Within HSE06 on r²SCAN+rVV10 geometries, a bilayer of SnSSe (Se-Sn-S from the bottom) on SnSe2 in AbC AbC stacking (sites lettered from the bottom, anions in capitals, strained to a common lattice) (remark: not checked against measurements) is found to have a valence band edge position E$_V$ relative to E$_{vac}$ above the slab (at 0.24 of the path from Γ to M) of -6.744 eV, a fraction of the VBM state localized on layer 1 from the bottom of 96 %, a fraction of the VBM state localized on layer 2 from the bottom of 4 %, a CBM at M vs. vacuum (top surface) of -5.352 eV, a projected weight of the lowest-energy conduction band state on layer 1 from the bottom of 68 % and a projected weight of the lowest-energy conduction band state on layer 2 from the bottom of 32 %.
single-layer HfS$_2$ stacked on polar single-layer CuInP$_2$Se$_6$ (√3×√3 overlayer rotated by 30° on a 1×1 polar layer strained to match it, the polar layer's out-of-plane polarization pointing away from HfS$_2$, which sits on the face lacking Cu) was studied in rev-vdW-DF2 with spin-orbit coupling (remark: not checked against measurements), where its valence band maximum relative to the vacuum above, at Γ in the supercell's folded zone equals -5.681 eV, its fraction of the VBM state localized on layer 1 from the bottom equals 100 %, its fraction of the VBM state localized on layer 2 from the bottom equals 0.00 %, its CBM at supercell M, relative to the vacuum level on the upper side equals -5.363 eV, its projected weight of the lowest-energy conduction band state on layer 1 from the bottom equals 3 % and its projected weight of the lowest-energy conduction band state on layer 2 from the bottom equals 97 %.
a 6-layer stack of MoS2 in AbA BcB AbA BcB CaC BcB stacking (sites lettered from the bottom, anions in capitals) was studied in optB86b-vdW (remark: not checked against measurements), where its E$_{VBM}$ − E$_{vac}$ (top side) equals -5.483 eV and its conduction-band minimum (CBM) measured from the upper-surface vacuum level equals -4.542 eV.
a bilayer van der Waals heterostructure of CdCl$_2$ on GaSe in the antiparallel AbbA CbA configuration (site letters run upward, cations lowercase and anions uppercase, layers constrained to equal in-plane lattice constants) was studied in DFT-LDA (remark: not checked against measurements), where its E$_{VBM}$ − E$_{vac}$ (top side) equals -5.881 eV and its conduction-band minimum (CBM) measured from the upper-surface vacuum level equals -4.106 eV.
a ZrSSe monolayer on a GaSe monolayer in AbbA CbA stacking, with ZrSSe ordered Se-Zr-S from the bottom (site letters run upward, cations lowercase and anions uppercase, layers constrained to equal in-plane lattice constants) was studied in r²SCAN+rVV10 (remark: not checked against measurements), where its VBM relative to the vacuum level above (at 0.18 of the way from Γ to K) equals -5.933 eV, its fraction of the VBM state localized on layer 1 from the bottom equals 85 %, its fraction of the VBM state localized on layer 2 from the bottom equals 15 %, its CBM at M vs. vacuum (top surface) equals -5.143 eV, its projected weight of the lowest-energy conduction band state on layer 1 from the bottom equals 1 % and its projected weight of the lowest-energy conduction band state on layer 2 from the bottom equals 99 %.
a bilayer of GaSe-type GaInS2 (S-Ga-In-S from the bottom) on HfSe2 in AbC BccB stacking (site letters run upward, cations lowercase and anions uppercase, layers constrained to equal in-plane lattice constants) was studied in HSE06 on r²SCAN+rVV10 geometries (remark: not checked against measurements), where its absolute Γ-point VBM position (referenced to the vacuum above) equals -6.462 eV, its fraction of the VBM state localized on layer 1 from the bottom equals 100 %, its fraction of the VBM state localized on layer 2 from the bottom equals 0.00 %, its CBM at M vs. vacuum (top surface) equals -5.259 eV, its projected weight of the lowest-energy conduction band state on layer 1 from the bottom equals 100 % and its projected weight of the lowest-energy conduction band state on layer 2 from the bottom equals 0.00 %.
Within rev-vdW-DF2 with spin-orbit coupling, a bilayer of GaSe-type GaInTe2 (Te-Ga-In-Te from the bottom) on GaSe-type GaInTe2 (Te-In-Ga-Te from the bottom) in AbbA BaaB stacking (stacking sequence read from the bottom up, capital letters denote anions) (remark: not checked against measurements) is found to have a VBM relative to the vacuum level above (at 0.08 of the way from Γ to K) of -5.110 eV, a fraction of the VBM state localized on layer 1 from the bottom of 50 %, a fraction of the VBM state localized on layer 2 from the bottom of 50 %, a CBM at M vs. vacuum (top surface) of -4.472 eV, a projected weight of the lowest-energy conduction band state on layer 1 from the bottom of 50 % and a projected weight of the lowest-energy conduction band state on layer 2 from the bottom of 50 %.
Within r²SCAN+rVV10, a SnSe$_2$-supported ZrSSe layer (Se-Zr-S bottom to top) in AbC BcA registry (site letters run upward, cations lowercase and anions uppercase, layers constrained to equal in-plane lattice constants) (remark: not checked against measurements) is found to have a valence band edge position E$_V$ relative to E$_{vac}$ above the slab (at 0.24 of the path from Γ to M) of -6.103 eV, a fraction of the VBM state localized on layer 1 from the bottom of 99 %, a fraction of the VBM state localized on layer 2 from the bottom of 1 %, a CBM at M vs. vacuum (top surface) of -5.172 eV, a projected weight of the lowest-energy conduction band state on layer 1 from the bottom of 43 % and a projected weight of the lowest-energy conduction band state on layer 2 from the bottom of 57 %.